At the HSE06 level, the (11-20) surface of BaCoF6 (R-3m) (10.9 Å film) (remark: doubtful: the cell isn't fully relaxed) shows a surface energy σ of 0.14 J/m².

At the r²SCAN+rVV10 level, the (100) surface of SrCo2GeP (I4mm) (3.8 Å film) shows a work function Φ of 4.39 eV.

At the r²SCAN+D3(BJ) level, the PtY2Te(11-20) surface (R-3m, rhombohedral) (d_slab = 8.2 Å) shows a surface energy σ of 1.16 J/m².

According to HSEsol, a (100) film of BaPd2Sb2 (about 7 Å thick, with Ni for the outermost Pd) (remark: doubtful) has a work function Φ of 3.74 eV.

At the rMS-RPBEl level, the MoKPO5Cl(100) surface (P4/nmm, tetragonal) (d_slab = 9.7 Å) shows an electron affinity of 4.10 eV.

According to r2SCAN, the La4Mg3Ge(110) surface (P4/mmm, tetragonal) (d_slab = 8.3 Å) has a mean nearest-neighbour distance of 3.264 angstrom, a slab thickness between the outermost nuclei of 5.712 angstrom and a minimum nearest-neighbour distance of 3.068 angstrom.

According to rev-vdW-DF2, substitutional chlorine on the selenium site (next to 3 W) in W3TaS4Se4 (Pmm2, orthorhombic) (substituted fraction x = 1/8) has a density of states N(E) averaged over approximately E_F ± 0.4 eV of 0.310 states/eV per atom.

At the r2SCAN level, a (10-10) film of SrLa2Cu6 (about 13 Å thick ({11-20} on the underlying hexagonal axes), with Ag for the outermost Cu) shows a density of states N(E) averaged over approximately E_F ± 0.2 eV of 0.692 states/eV per atom.

According to r²SCAN+SOC, a neutral zinc monovacancy (site 6 of 6) in Zn6S2Se3Te (Cm, monoclinic) (36-site supercell) has a calculated widest DOS gap near the Fermi level E_F of 1.848 eV and a calculated energy gap between occupied and unoccupied states of 0.000 eV.

According to r²SCAN+SOC, Ba2CN2Br2 (C2/m) has an E_form of -1.72 eV per atom.

At the LDA level, substitutional phosphorus on the oxygen site (site 1 of 3) in Pb2NaO6I (P21/c, monoclinic) (substituted fraction x = 1/24) shows a total spin moment m_s of the cell of 1 Bohr magnetons and a largest atomic spin magnetic moment of 0.515 Bohr magnetons.

At the HSE06 level, the (110) surface of Sc8AgGa2 (C2/m) (8.9 Å film) shows a density of states N(E) averaged over approximately E_F ± 0.2 eV of 0.754 states/eV per atom.

At the optPBE-vdW level, Hg2BeS3 (Cmc21, orthorhombic) shows a directionally averaged hole effective mass (harmonic mean) of 0.300 m₀.

According to HSE06, Bi substituting for V (9-fold site) in SrV3O7 (Pmmn) (1 in 12) has a calculated widest DOS gap near the Fermi level E_F of 0.788 eV, a calculated energy gap between occupied and unoccupied states of 0.689 eV, a total spin moment m_s of the cell of 10 Bohr magnetons and a largest atomic spin magnetic moment of 0.786 Bohr magnetons.

At the PBEsol level, SnPd6La2 (P-3m1, trigonal) shows an elastic tensor component C33 of 149.3 GPa, an elastic tensor component C44 of 14.29 GPa, a Poisson's ratio (Hill) of 0.396, a longitudinal wave velocity of the polycrystalline aggregate of 3.923 km s⁻¹, a polycrystalline transverse sound velocity of 1.629 km s⁻¹ and a θ_D from elastic constants of 204.1 K.

According to SevenNet-0 (machine-learned potential), the (10-11) surface of CaAg2S2 (P-3m1) (9.5 Å film) has a surface energy σ of 0.28 J/m².

According to HISS, the (100) surface of Y4CSn2 (I4/mmm) (11.8 Å film) (remark: doubtful: it includes the strain energy of another functional's geometry) has a surface energy σ of 1.26 J/m².

According to PBEsol+DMFT, Al9Fe2Ba (P6/mmm, hexagonal) has a largest screened d-shell local moment in the paramagnetic phase of 0.278 Bohr magnetons and a largest instantaneous d-shell magnetic moment of 1.618 Bohr magnetons.

At the optB88-vdW level, substitutional yttrium on the lanthanum site in Ga4Rh3IrLa2 (C222, orthorhombic) (substituted fraction x = 1/6) shows a density of states N(E) averaged over approximately E_F ± 0.4 eV of 0.507 states/eV per atom.

According to HSE06+D3(BJ), a sheet of NbTi2Sn2S10 (C2/m) (1 layer) has a work function Φ of 5.84 eV.

According to r2SCAN, the Ni3Ir(110) surface (P4/mmm, tetragonal) (d_slab = 5.5 Å) has a work function Φ of 5.07 eV.

According to r2SCAN, substitutional manganese on the titanium site in PdTiGe (P31m, trigonal) (substituted fraction x = 1/9) has a density of states N(E) averaged over approximately E_F ± 0.4 eV of 0.585 states/eV per atom, a spin polarization ratio near the Fermi energy of 1.89 %, a total spin moment m_s of the cell of 3.378 Bohr magnetons and a largest atomic spin magnetic moment of 4.174 Bohr magnetons.

At the MACE-MPA-0 (machine-learned potential) level, Al2PtSr (R-3m, rhombohedral) shows a lowest optical phonon frequency at Γ (imaginary shown as negative) of 73.66 cm^-1.

At the HSE06 level, AlGaB2P4 (Cm, monoclinic) shows a calculated band gap of 1.36 eV.

At the HSE06 level, GaSrSiH (P3m1, trigonal) shows a calculated widest DOS gap near the Fermi level E_F of 0.969 eV and a calculated energy gap between occupied and unoccupied states of 0.969 eV.

At the r2SCAN level, a neutral strontium monovacancy (next to 4 Ga and 3 Zn) in GaZn3Sr4 (Pmm2, orthorhombic) (32-atom supercell, referenced to the pure elements) shows a formation energy of 1.88 eV.

According to r2SCAN, the neutral boron interstitial in Pt3V2 (I4/mmm, tetragonal) (25-site supercell) has a largest displacement of a host atom of 0.220 angstrom.

According to r²SCAN+SOC, substitutional indium on the palladium site (site 3 of 3) in SnPd5 (C2/m, monoclinic) (substituted fraction x = 1/30) (remark: doubtful: it includes the strain energy of another functional's geometry) has a ΔE_sub of -0.62 eV.

At the r2SCAN level, Ti5Ni3 (P4/mmm) shows a density of states N(E) averaged over approximately E_F ± 0.4 eV of 0.989 states/eV per atom.

According to r2SCAN, substitutional silicon on the aluminum site (next to 4 Al and 8 Ti) in Al4TaTi3 (P4/mmm, tetragonal) (substituted fraction x = 1/16) has a density of states N(E) averaged over approximately E_F ± 0.4 eV of 0.673 states/eV per atom.

According to HLE17, SrMg2InGe (I4mm) has a density of states N(E) averaged over approximately E_F ± 0.4 eV of 0.280 states/eV per atom.

According to HSE06, substitutional tellurium on the bismuth site (8-fold site) in Bi2ZnBa2 (Cmc21, orthorhombic) (substituted fraction x = 1/12) has a calculated widest DOS gap near the Fermi level E_F of 0.296 eV and a calculated energy gap between occupied and unoccupied states of 0.000 eV.